* PtCoCrTa [P2/m]: PBEsol+DMFT calculated band gap 0.00 eV
* ZrIr2Zn [P4/mmm], +1.5% biaxial strain in the (110) plane: DFT-HSE06 calculated band gap 0.00 eV
* Ag2KPO3S [Cm], same cell size and shape as KNa2PO3S: DFT-r2SCAN calculated band gap 1.69 eV
* SnMg2O4 [Cmc21], under an applied pressure of 5 GPa: RS-DDH calculated band gap 5.61 eV